| compound | symmetry | functional | result |
|---|---|---|---|
| ScCoCsSe<sub>3</sub> | Cmcm | r2SCAN+rVV10 | hole mass (along c) 0.40 m_e; hole mass (along a) 0.76 m_e |
| LiBiCdF6 | P-31c | r2SCAN | mean Bader charge (Li) 0.92 e; mean Bader charge (Bi) 2.28 e; mean Bader charge (Cd) 1.50 e; mean Bader charge (F) -0.78 e |
| AlSbTe3 | P21/m | r2SCAN+rVV10 | volume 35 Å³/atom |
| Y<sub>2</sub>LaS<sub>3</sub> | P-3m1 | r2SCAN | electrons per atom (filled shells, La 5d) 2.2; electrons per atom (filled shells, La 4f) 0.2; band centre from the Fermi level (filled shells, La 4f) -2.27 eV; electrons per atom (filled shells, Y 4d) 2.1; electrons per atom (filled shells, S 3p) 4.6; band centre from the Fermi level (filled shells, S 3p) -5.24 eV |